Crystal & Symmetry & Case & Functional & Remark & Result \\
\hline
BaPd$_2$Au & R$\bar{3}$m, rhombohedral & (11$\bar{2}$0) surface plane, film 9.2 angstroms in thickness & r2SCAN meta-GGA & - & theoretical energy gap 0.0 eV \\
Ti2IrRhCo2Al2 & P-4m2 & neutral Al-on-Co antisite (site 1 of 2), 32-atom cell & SOGGA & - & average DOS within approximately ±0.4 eV of the Fermi level 0.558 states/eV per atom; spin polarization around the Fermi energy 30.35 %; net spin magnetic moment per cell 7.863 μB; maximum site-projected spin moment 1.024 μB \\
Y$_4$Ru$_4$Ga & C2/m, monoclinic & - & r2SCAN meta-GGA & - & average DOS within approximately ±0.4 eV of the Fermi level 0.745 states/eV per atom \\
BaMg$_2$S$_3$ & Immm, orthorhombic & neutral Ba monovacancy (VBa), 30-atom supercell, referenced to the pure elements & MACE-MPA-0 (machine-learned potential) & - & formation enthalpy 5.5 eV \\
CsVS$_3$ & - & film, in (100) orientation,, thickness t ≈ 10 Å (ordered-cell indices) & MS1 & - & average DOS within approximately ±0.2 eV of the Fermi level 0.230 states/eV per atom; spin polarization around the Fermi energy 98.92 %; maximum site-projected spin moment 1.292 μB \\
ScPt$_5$ & P6/mmm, hexagonal & - & DFT (PBEsol) & - & E$_f$ -0.5 eV/atom \\
Ag4Hg2Sn2S5ClSe2 & Cm & far pair & HSE06 hybrid DFT & doubtful: it includes the strain energy of another functional's geometry & pair interaction energy E$_{int}$ (negative values indicate attraction) -0.929 eV \\
Cd$_6$S$_2$Se$_3$Te & P31m, trigonal & (10$\bar{1}$0) surface plane, film 12.9 angstroms in thickness & HSE12s & - & theoretical smallest direct gap 2.298 eV \\
Mg$_3$ZnN & Pm$\bar{3}$m, cubic & - & DFT-LDA & - & mean atomic volume 15 Å³ per atom \\
WCoPt & Imm2, orthorhombic & (010) surface plane, film 9.2 angstroms in thickness & mBEEF & - & magnetic moment per atom 0.4 μ_B/atom \\
ordered ZnS$_{0.875}$Se$_{0.125}$ & P$\bar{4}$m2, tetragonal & Zn-site Cd (CdZn) (site 2 of 4), 12.5% Cd-doped & HSE06 hybrid DFT & doubtful & volume change per atom 3.157 % \\
Zr$_6$AlN & R$\bar{3}$, rhombohedral & - & DFT (PBEsol) & - & average DOS within approximately ±0.2 eV of the Fermi level 0.954 states/eV per atom \\
orthorhombic LaYO$_3$ & Pnma, orthorhombic & - & r2SCAN+D3(BJ)-ATM & - & theoretical largest spacing between adjacent energy levels near the Fermi level 4.978 eV; theoretical energy gap between occupied and unoccupied states 4.978 eV \\
Hf$_2$GaN & R3m, rhombohedral & (11$\bar{2}$0) surface plane, film 4.8 angstroms in thickness & r2SCAN meta-GGA & - & theoretical energy gap 0.0 eV \\
Rb$_2$NaMnF$_6$ & - & film, in (100) orientation,, approximately 12 Å thick, with Br on the outermost F sites & AM05 & - & average DOS within approximately ±0.2 eV of the Fermi level 0.165 states/eV per atom; spin polarization around the Fermi energy 77.43 %; maximum site-projected spin moment 3.953 μB \\
Mg$_4$Ag$_3$Ge & R$\bar{3}$m, rhombohedral & - & HSE06 hybrid DFT & - & theoretical energy gap 0.0 eV \\